Relaxed structures from a DFT study of interstitial O near the interface of SiO2 on the polar faces of Al0.25Ga0.75N

They can include metastable forms and reference structures, such as a clean host or a free molecule. Learned potentials proposed many of the starting structures, and made any amorphous part.

A periodic cell (Al40Ga118H12N150O147Si66, charge -1, net moment 1 μB), relaxed in HSE06:
533
Lattice="11.0371 11.4701 0 -11.9201 11.4701 0 0.8757 -0.6175 24.9292" pbc="T T T"
N 2.28 8.889 0.342
N -3.026 7.188 0.476
N -3.441 18.649 0.503
N 1.844 20.311 0.459
N -2.096 4.154 0.646
N 0.047 6.429 0.554
N -6.869 11.066 0.607
N 4.608 11.064 0.592
N 3.257 5.737 0.727
N -6.078 7.931 0.692
N 5.399 7.919 0.699
N -2.527 15.626 0.695
N 5.78 16.358 0.739
N 2.837 17.185 0.726
N -0.295 17.918 0.72
N -0.729 9.57 0.848
N -5.695 16.357 0.756
N -1.114 1.137 0.944
N 1.038 3.401 0.869
N -3.708 10.319 0.85
N 7.766 10.313 0.862
N -10.05 11.888 0.884
N 1.422 11.87 0.854
N -1.562 12.606 0.941
N -4.707 13.374 0.89
N 6.769 13.368 0.874
N 0.583 14.864 0.861
N -1.176 21.035 0.859
Ga 1.818 7.069 1.037
N -7.804 14.178 0.986
N 3.676 14.159 0.957
Ga -3.464 5.408 1.232
Ga -1.22 7.72 1.216
Ga -7.401 9.299 1.226
Ga 4.06 9.296 1.203
Ga -1.642 19.185 1.248
Ga -0.342 4.709 1.294
Ga -4.283 8.513 1.313
Ga 7.19 8.505 1.329
Al -10.439 10.068 1.296
Al 1.045 10.051 1.332
Ga -8.187 12.324 1.329
Ga 3.28 12.31 1.32
Ga -0.774 16.168 1.349
Ga -3.902 16.875 1.26
Ga 1.467 18.502 1.278
Ga -2.481 2.399 1.399
Al 4.997 6.163 1.398
Al -2.002 10.855 1.445
Al 9.471 10.856 1.445
Ga 6.331 11.55 1.362
Ga -5.136 11.554 1.366
Ga -2.918 13.864 1.424
Ga 2.336 15.44 1.435
Al 4.564 17.639 1.378
Al 0.584 1.665 1.474
Ga 2.78 4.005 1.473
Al 0.143 13.12 1.463
Ga -6.022 14.64 1.524
Ga 5.452 14.635 1.5
N 1.332 7.497 2.792
N -0.32 4.695 3.248
N -3.463 5.446 3.225
N -1.348 7.768 3.185
N -7.395 9.225 3.226
N 4.076 9.227 3.195
N 1.075 10.095 3.239
N -3.848 16.913 3.245
N -1.659 19.198 3.224
N 0.647 21.457 3.212
N 0.625 1.657 3.336
N 5.092 6.159 3.291
N -4.374 8.499 3.256
N 7.129 8.475 3.276
N -2.059 10.813 3.314
N 9.429 10.797 3.317
N -5.158 11.557 3.313
N 6.317 11.557 3.308
N -8.2 12.308 3.298
N 3.277 12.339 3.291
N 0.171 13.15 3.325
N 8.522 13.879 3.343
N -0.747 16.174 3.292
N 4.552 17.687 3.278
N 1.52 18.487 3.263
N 2.832 3.99 3.407
N -2.95 13.881 3.364
N -6.004 14.661 3.437
N 5.462 14.675 3.41
N 2.365 15.474 3.367
Ga 0.043 6.524 3.808
Ga -0.706 9.516 3.848
Ga -2.094 4.216 3.908
Ga -3.035 7.232 3.889
Al -6.084 7.987 3.868
Al 5.365 7.963 3.882
Al 2.327 8.737 3.884
Ga -3.829 10.272 3.917
Ga 7.638 10.268 3.917
Ga -6.911 11.007 3.927
Ga 4.547 11.006 3.91
Ga -9.981 11.801 3.887
Ga 1.495 11.843 3.901
Ga -1.597 12.599 3.932
Ga 9.873 12.6 3.924
Ga 3.679 14.127 3.949
Ga -2.509 15.677 3.937
Al -5.529 16.42 3.938
Al 5.869 16.442 3.914
Al 2.812 17.221 3.913
Ga -0.287 17.961 3.883
Ga -3.422 18.696 3.903
Al 1.926 20.231 3.89
Ga -1.153 20.977 3.866
Ga 1.03 3.462 3.958
Ga -4.705 13.331 3.984
Ga 6.76 13.34 3.964
Ga -7.787 14.083 3.974
Ga 0.587 14.923 3.951
Al 3.52 5.565 4.155
O 2.642 7.011 4.34
N 0.2 6.451 5.779
N -2.959 7.244 5.842
N -6.066 8.015 5.78
N 5.398 8.006 5.801
N -0.711 9.522 5.803
N -9.983 11.799 5.834
N 1.489 11.862 5.844
N -5.533 16.412 5.835
N 5.888 16.442 5.811
N 2.791 17.228 5.816
N 1.958 20.204 5.818
N -1.151 20.982 5.815
N 1.008 3.43 5.888
N -2.025 4.218 5.857
N 2.391 8.876 5.883
N -3.86 10.301 5.875
N 7.618 10.304 5.875
N -6.874 10.98 5.891
N 4.609 11.024 5.88
N -1.6 12.585 5.869
N 9.873 12.578 5.86
N -4.718 13.293 5.919
N 6.757 13.314 5.901
N -7.779 14.048 5.91
N 3.679 14.127 5.889
N 0.559 14.931 5.883
N -2.456 15.676 5.883
N -0.258 17.928 5.858
N -3.399 18.713 5.857
N 3.407 5.542 6.042
Al 2.054 6.967 6.184
Al -0.272 4.71 6.429
Ga -1.149 7.739 6.424
Ga -2.05 10.777 6.438
Ga 9.422 10.779 6.442
Ga 8.547 13.875 6.447
Al 1.485 18.449 6.425
Ga 0.608 1.614 6.468
Ga 2.8 3.842 6.548
Ga -3.39 5.463 6.503
Ga -4.301 8.5 6.493
Ga 7.161 8.503 6.495
Al -7.335 9.236 6.454
Al 4.133 9.275 6.456
Ga 1.042 10.075 6.464
Al -5.153 11.544 6.488
Al 6.325 11.562 6.476
Ga -8.214 12.266 6.495
Ga 3.26 12.314 6.476
Ga 0.169 13.116 6.478
Ga -2.932 13.863 6.464
Ga -6.012 14.64 6.506
Ga 5.461 14.657 6.483
Ga 2.345 15.429 6.456
Al -0.726 16.171 6.462
Ga -3.806 16.923 6.534
Ga 4.574 17.71 6.497
Ga -1.622 19.215 6.461
Ga 0.607 21.494 6.455
Ga 5.099 6.214 6.589
N 1.958 6.945 8.238
N -0.285 4.661 8.318
N -0.731 16.136 8.347
N 1.491 18.425 8.331
N 0.645 1.564 8.414
N -1.192 7.76 8.377
N -7.297 9.216 8.368
N 4.199 9.232 8.373
N 1.053 10.105 8.436
N -2.045 10.766 8.379
N 9.437 10.763 8.381
N -5.16 11.567 8.386
N 6.324 11.579 8.376
N 3.234 12.354 8.437
N 0.204 13.057 8.422
N -2.94 13.851 8.385
N 8.542 13.856 8.368
N 5.429 14.695 8.439
N 2.374 15.386 8.393
N -1.643 19.235 8.409
N 0.623 21.552 8.422
N 2.806 3.861 8.466
N -3.438 5.437 8.457
N -4.34 8.473 8.459
N 7.141 8.477 8.465
N -8.244 12.33 8.453
N -6.051 14.687 8.464
N -3.87 16.904 8.487
N 4.625 17.708 8.493
N 5.103 6.239 8.559
Ga 2.381 8.739 8.84
Ga 0.162 6.466 8.876
Al 3.682 14.143 8.935
Ga -0.323 17.93 8.94
Ga 1.943 20.223 8.913
Ga 1.021 3.376 9.047
Ga -2.05 4.168 9.001
Ga 3.279 5.676 8.977
Ga -0.707 9.526 9.047
Ga -3.818 10.273 8.995
Ga 7.657 10.279 8.994
Ga -6.911 11.02 9.029
Ga 4.566 11.034 9.016
Al -9.97 11.828 9.04
Al 1.511 11.841 9.031
Ga -1.609 12.565 8.97
Ga 9.865 12.567 8.963
Ga -4.707 13.368 9.029
Ga 6.773 13.378 9.013
Al -7.791 14.119 8.977
Ga 0.597 14.861 9.04
Ga -2.494 15.627 9.029
Ga 2.843 17.148 9.028
Ga -2.948 7.231 9.083
Al -6.047 7.996 9.148
Al 5.888 16.416 9.128
Ga -3.406 18.705 9.109
Ga -1.149 21.001 9.067
Al 5.432 8.008 9.166
Al -5.581 16.405 9.17
N 0.17 6.481 10.816
N 2.367 8.682 10.805
N -7.818 14.169 10.811
N 3.651 14.187 10.776
N -2.037 4.102 10.915
N -3.783 10.282 10.915
N 7.694 10.286 10.914
N -1.616 12.577 10.875
N 9.86 12.58 10.868
N -2.477 15.566 10.942
N -0.283 17.952 10.864
N 1.92 20.151 10.852
N 0.989 3.298 10.991
N 3.214 5.712 10.995
N -2.935 7.233 11.026
N -0.661 9.566 11.049
N -6.942 11.004 11.02
N 4.535 11.016 11.008
N -9.936 11.843 10.992
N 1.544 11.851 10.985
N -4.656 13.369 10.977
N 6.821 13.38 10.962
N 0.558 14.774 10.986
N 2.768 17.187 11.013
Al 1.891 6.947 11.121
N -6.128 8.068 11.14
N -5.592 16.382 11.126
N 5.879 16.395 11.092
N -3.383 18.704 11.051
N -1.099 21.041 11.067
N 5.351 8.074 11.152
Al 1.438 18.414 11.164
Ga 3.351 12.45 11.449
Ga -0.273 4.679 11.5
Ga -10.312 10.036 11.54
Ga 1.168 10.028 11.482
Ga -2.042 10.82 11.521
Ga 9.43 10.828 11.526
Ga -5.121 11.571 11.521
Ga 6.353 11.58 11.511
Ga -8.128 12.438 11.474
Al 8.587 13.838 11.537
Ga -0.714 16.136 11.527
Al 0.546 1.534 11.55
Ga 2.753 3.89 11.64
Ga -3.308 5.401 11.65
Al 3.939 9.32 11.641
Al 0.109 13.003 11.55
Al -2.892 13.827 11.552
Ga -6.086 14.534 11.605
Ga 5.388 14.545 11.573
Ga 2.315 15.354 11.648
Ga -1.13 7.722 11.703
Ga -4.248 8.53 11.673
Ga 7.22 8.537 11.684
Al -7.532 9.318 11.661
Ga -3.75 16.869 11.677
Ga -1.588 19.201 11.736
Ga 4.973 6.207 11.791
Ga 4.54 17.679 11.793
O 4.671 13.492 13.04
O -8.758 9.701 13.117
O 2.732 9.669 13.095
O -6.796 13.467 13.064
O 0.239 0.942 13.165
H 2.804 3.787 13.167
O -0.099 5.167 13.235
H -0.924 7.834 13.222
O -0.202 12.422 13.168
O -2.604 13.596 13.245
O 8.882 13.608 13.23
H 2.374 15.252 13.172
O -4.98 11.377 13.289
O 6.5 11.394 13.28
O -0.521 16.616 13.262
H -1.367 19.318 13.254
O -2.783 5.256 13.371
O -3.935 8.905 13.442
O 7.546 8.919 13.447
O -3.205 16.732 13.391
O 4.985 6.06 13.625
O 4.54 17.532 13.624
O -2.389 11.035 13.726
O 9.087 11.047 13.722
Si -1.616 12.545 13.946
Si 9.861 12.556 13.94
Si -3.967 10.395 14.03
Si 7.508 10.411 14.026
Si -1.392 5.248 14.174
Si -1.817 16.708 14.197
Si 4.791 13.76 14.646
O 3.309 7.694 14.722
Si -8.455 9.277 14.702
Si 3.026 9.269 14.684
Si -6.68 13.746 14.667
O 2.857 19.169 14.698
O -5.518 14.896 14.813
O 5.955 14.906 14.8
O 4.383 10.078 14.938
Si 4.169 6.345 14.981
O -7.089 10.069 14.957
Si 3.718 17.821 14.975
O -1.288 4.014 15.209
O 3.029 5.212 15.246
O -1.387 6.557 15.167
O -8.16 14.168 15.168
O 3.315 14.182 15.159
O -1.731 15.469 15.227
O 2.574 16.691 15.237
O -1.807 18.015 15.191
O -0.839 1.467 15.471
O 6.936 10.477 15.549
O -1.277 12.923 15.48
O -4.538 10.46 15.555
O -6.26 12.494 15.586
O 5.208 12.504 15.559
O 1.181 3.225 15.677
O 0.738 14.689 15.684
Si 2.713 3.736 15.824
O 1.866 9.55 15.783
O -9.599 9.551 15.816
Si 2.266 15.213 15.821
O -3.712 5.584 15.911
Si -6.072 10.922 15.873
Si 5.397 10.934 15.852
O -4.14 17.044 15.925
Si -0.387 2.955 15.993
Si -0.828 14.409 16.005
Si -4.767 15.532 16.104
Si 6.703 15.541 16.093
O -6.404 6.546 16.34
O 5.088 6.535 16.345
Si -2.52 6.665 16.292
Si -2.951 18.128 16.307
O -2.842 8.257 16.534
O 8.65 8.252 16.538
O -0.572 9.655 16.642
O 7.729 14.479 16.745
O -0.999 21.125 16.659
O -3.745 14.467 16.756
Si 0.962 9.398 17.134
O -5.948 15.713 17.202
O 5.522 15.723 17.191
Si 0.53 20.866 17.165
O 2.986 3.782 17.395
Si -2.011 9.389 17.359
Si 9.476 9.387 17.364
O -6.53 10.58 17.376
O 4.941 10.592 17.354
O 2.543 15.271 17.39
O -0.823 3.058 17.562
O 8.61 10.733 17.642
O -1.262 14.508 17.575
Si 5.617 5.743 17.689
O -1.994 6.178 17.744
O -2.879 10.732 17.651
Si 5.17 17.223 17.682
O -2.43 17.646 17.762
O 1.072 7.948 17.902
O 0.638 19.413 17.922
Si -2.372 2.965 18.076
Si -2.811 14.424 18.089
O -10.04 10.543 18.231
O 1.43 10.556 18.189
O -4.539 6.273 18.508
O 6.942 6.264 18.519
Si 3.138 4.61 18.749
O 4.403 5.625 18.738
O 3.96 17.109 18.735
Si 2.698 16.088 18.75
Si -3.025 5.775 18.927
O -1.596 8.909 18.852
Si -6.523 11.024 18.928
Si 4.96 11.033 18.904
O -3.003 13.05 18.892
O 8.484 13.057 18.874
Si -3.465 17.238 18.94
O -2.038 20.38 18.861
O 1.838 5.55 18.956
Si -3.433 11.508 18.986
Si 8.05 11.515 18.97
O 1.396 17.02 18.977
O -2.86 4.164 19.067
O -7.422 12.365 19.12
O 4.059 12.372 19.099
O -3.297 15.627 19.076
O -5.004 11.424 19.221
O 6.478 11.438 19.192
Si 1.393 7.075 19.258
Si 0.949 18.543 19.283
Si 1.253 11.108 19.715
O 3.388 3.433 19.814
O -7.015 9.738 19.806
O 4.48 9.74 19.775
Si -10.227 11.098 19.757
O 2.959 14.907 19.807
O 1.667 12.655 19.926
O 2.111 1.174 19.964
O 2.63 7.82 19.975
O 2.181 19.287 20.01
O -0.274 10.877 20.149
Si -8.329 13.326 20.081
Si 3.15 13.327 20.061
Si -1.502 9.841 20.183
Si 9.965 9.841 20.193
O 11.201 10.868 20.179
O -2.547 6.498 20.285
O 0.12 6.888 20.27
O -2.8 10.777 20.286
O 8.674 10.787 20.277
O -2.993 17.958 20.299
O -0.328 18.367 20.286
Si -8.2 9.109 20.723
Si 3.287 9.116 20.683
O 2.161 10.27 20.745
O -9.329 10.262 20.801
Si -1.27 7.129 21.057
Si -1.72 18.597 21.073
O -1.393 8.722 21.32
O -1.863 20.19 21.331
O -7.576 13.365 21.503
O 3.897 13.352 21.485
O -6.158 11.216 22.121
O 5.339 11.211 22.105
O -7.848 8.658 22.247
O 3.639 8.678 22.207
O -1.381 6.475 22.57
Si -6.682 12.64 22.613
Si 4.788 12.625 22.596
O -1.82 17.94 22.58
O -0.034 4.232 23.174
O 1.551 7.327 23.18
O -5.351 8.645 23.183
O 6.14 8.631 23.185
O 4.898 15.676 23.227
O 5.322 4.151 23.263
O 2.731 4.731 23.339
O -0.455 15.762 23.3
O 1.11 18.791 23.263
O -1.303 1.889 23.378
O -2.727 4.08 23.352
O -4.091 6.273 23.389
O 7.397 6.252 23.409
O -5.475 13.406 23.379
O -1.727 13.398 23.386
O 5.975 13.412 23.37
O -3.15 15.579 23.401
O 2.303 16.185 23.35
O 1.538 0.875 23.522
O 4.693 6.585 23.523
O -2.757 8.352 23.547
Si 2.659 8.433 23.497
Ga 6.008 10.369 23.544
O 1.091 12.393 23.534
Ga 1.119 5.572 23.565
O 8.725 8.328 23.577
O 1.957 9.912 23.573
Ga -5.469 10.381 23.552
O -1.156 10.366 23.634
O -3.729 10.917 23.593
O 7.754 10.898 23.587
O 4.223 18.087 23.552
Si 2.255 19.855 23.565
Si -2.541 6.77 23.674
O -9.458 9.875 23.685
O 10.328 10.341 23.66
O 3.664 12.138 23.728
Ga -4.913 15.185 23.745
Ga 6.557 15.181 23.722
Ga 0.743 17.049 23.697
Si -2.971 18.215 23.693
Si -1.294 3.444 23.754
Si 4.187 5.071 23.846
Si -5.343 7.24 23.848
O -7.806 12.157 23.756
Si -1.72 14.938 23.81
Ga -0.207 0.587 23.895
Si 6.143 7.226 23.853
Ga -0.65 12.076 23.895
Si 3.753 16.553 23.855
Si 8.853 9.849 24.025
Si -2.623 9.868 24.014
Si 2.253 11.427 24.031
Si -9.206 11.425 24.057
H 1.974 2.759 24.776
H 0.113 9.067 24.76
H -3.87 12.729 24.795
H 7.607 12.716 24.78
H 1.486 14.223 24.767
H -0.357 20.516 24.77
H -6.847 13.606 24.902
H 4.64 13.575 24.873
